Simulation summary

formula, case, method, remark, thermodynamic threshold (T = 0 K) [eV]
dissociative electron attachment to gas-phase CH₂FCHF₂ giving CHF₂CHF⁻ (a weakly bound complex of fragments) + H, "parent molecule: 1,1,2-trifluoroethane", B2GP-PLYP-D3(BJ)//ωB97X-D3(BJ), not checked against measurements, 2.32
dissociative electron attachment to gas-phase FeOF₂ yielding O⁻ and FeF₂, -, r2SCAN-D4//ωB97X-D3(BJ), not checked against measurements; the double hybrid and the other functionals disagree, 1.72